DFT results

Within HSEsol, MgZnBeTe3 (space group P1, triclinic) is found to have an enthalpy of formation of -0.7 eV/atom.

Within r2SCAN meta-GGA, Cs2B3C15 (space group P6_3/mmc, hexagonal) is found to have an enthalpy of formation of -0.1 eV/atom.

Within r2SCAN+U+rVV10, Ba3Ti2O7 (space group I4/mmm) is found to have an enthalpy of formation of -3.4 eV/atom.

KW3Te3 (space group Pnma, orthorhombic) was studied in r2SCAN+rVV10, where its enthalpy of formation equals -0.3 eV/atom.

Within r2SCAN+rVV10, KPr3C2Te3 (space group C222_1, orthorhombic) is found to have an enthalpy of formation of -1.1 eV/atom.

AlTaO4 (aluminum tantalate) (space group P-42_1m, tetragonal) was studied in HSE06 hybrid DFT, where its enthalpy of formation equals -3.0 eV/atom.

Ti5Re2O14 (space group P2_1/c, monoclinic) was studied in r2SCAN meta-GGA, where its enthalpy of formation equals -2.8 eV/atom.

Within r2SCAN meta-GGA, Rb3LiO2 (space group C2/m) is found to have an enthalpy of formation of -1.3 eV/atom.

Within r2SCAN+rVV10, LaNbO4 (lanthanum niobate) (space group P2_1/c, monoclinic) is found to have an enthalpy of formation of -3.4 eV/atom.

In experiments on LiAlO2 (phase not stated), the formation enthalpy is -1189.6 kJ/mol, or -3.0823 eV/atom (298 K). LiAlO2 (space group C2/c) was studied in HSE06 hybrid DFT, where its enthalpy of formation equals -2.8 eV/atom.

K22Ga6Te7 (space group Fm-3m, cubic) was studied in r2SCAN meta-GGA, where its enthalpy of formation equals -0.7 eV/atom.

Ca16YCu31O64 (space group P1) was studied in r2SCAN+U, where its enthalpy of formation equals -1.5 eV/atom.